With r2SCAN, we obtain for monoclinic SrCaN$_4$ (C2) a single-crystal elastic constant C11 of 118 GPa, a single-crystal elastic constant C12 of 40.0 GPa, a single-crystal elastic constant C13 of 43.5 GPa, a single-crystal elastic constant C22 of 120 GPa, a single-crystal elastic constant C23 of 51.6 GPa and a single-crystal elastic constant C33 of 109 GPa. Calculations on orthorhombic Pr$_3$TaO$_7$ (Cmcm) with r2SCAN yield a single-crystal elastic constant C11 of 275 GPa, a single-crystal elastic constant C12 of 97.0 GPa, a single-crystal elastic constant C13 of 123 GPa, a single-crystal elastic constant C22 of 189 GPa, a single-crystal elastic constant C23 of 51.0 GPa and a single-crystal elastic constant C33 of 277 GPa. Calculations on orthorhombic TbNiC$_2$ (Amm2) with r2SCAN yield a single-crystal elastic constant C11 of 225 GPa, a single-crystal elastic constant C12 of 72.6 GPa, a single-crystal elastic constant C13 of 85.1 GPa, a single-crystal elastic constant C22 of 398 GPa, a single-crystal elastic constant C23 of 160 GPa and a single-crystal elastic constant C33 of 338 GPa. With r2SCAN, we obtain for hexagonal MgCuP (P$\bar{6}$2m) a single-crystal elastic constant C11 of 189 GPa, a single-crystal elastic constant C12 of 62.9 GPa, a single-crystal elastic constant C13 of 52.8 GPa, a single-crystal elastic constant C33 of 203 GPa and a single-crystal elastic constant C44 of 39.4 GPa. Calculations on rhombohedral RbErO$_2$ (R$\bar{3}$m) with r2SCAN yield a single-crystal elastic constant C11 of 208 GPa, a single-crystal elastic constant C12 of 56.5 GPa, a single-crystal elastic constant C13 of 37.3 GPa, a single-crystal elastic constant C33 of 168 GPa, a single-crystal elastic constant C44 of 36.0 GPa and a single-crystal elastic constant C14 of 7.2 GPa. Calculations on rhombohedral Y$_3$BiO$_6$ (R$\bar{3}$) with r2SCAN yield a single-crystal elastic constant C11 of 219 GPa, a single-crystal elastic constant C12 of 87.8 GPa, a single-crystal elastic constant C13 of 114 GPa, a single-crystal elastic constant C33 of 199 GPa, a single-crystal elastic constant C44 of 55.6 GPa and a single-crystal elastic constant C14 of 0.1 GPa. Calculations on trigonal Ba$_3$InTe$_2$O$_9$ (P$\bar{3}$m1) with r2SCAN yield a single-crystal elastic constant C11 of 226 GPa, a single-crystal elastic constant C12 of 87.3 GPa, a single-crystal elastic constant C13 of 89.5 GPa, a single-crystal elastic constant C33 of 227 GPa, a single-crystal elastic constant C44 of 71.2 GPa and a single-crystal elastic constant C14 of -2.0 GPa. With r2SCAN+rVV10, we obtain for yellow-phase rubidium lead iodide a single-crystal elastic constant C11 of 19.4 GPa, a single-crystal elastic constant C12 of 15.0 GPa, a single-crystal elastic constant C13 of 12.1 GPa, a single-crystal elastic constant C22 of 27.5 GPa, a single-crystal elastic constant C23 of 11.8 GPa and a single-crystal elastic constant C33 of 27.8 GPa. With r2SCAN, we obtain for monoclinic Ca$_2$ZnF$_6$ (P2$_1$/c) a single-crystal elastic constant C44 of 27.1 GPa, a single-crystal elastic constant C55 of 21.7 GPa, a single-crystal elastic constant C66 of 38.8 GPa, a single-crystal elastic constant C15 of -10.7 GPa, a single-crystal elastic constant C25 of 2.4 GPa and a single-crystal elastic constant C35 of -2.2 GPa. With r2SCAN, we obtain for orthorhombic Ti$_2$TaMo (Immm) a single-crystal elastic constant C44 of 69.3 GPa, a single-crystal elastic constant C55 of 48.9 GPa and a single-crystal elastic constant C66 of 67.0 GPa. With r2SCAN+U, we obtain for monoclinic Mg$_2$FeO$_3$ (Cm) a single-crystal elastic constant C46 of -3.9 GPa. With r2SCAN+U, we obtain for V4O3F9 (P1) a single-crystal elastic constant C11 of 77.1 GPa, a single-crystal elastic constant C12 of 2.7 GPa, a single-crystal elastic constant C13 of -8.7 GPa, a single-crystal elastic constant C22 of 131 GPa, a single-crystal elastic constant C23 of 33.8 GPa and a single-crystal elastic constant C33 of 63.3 GPa.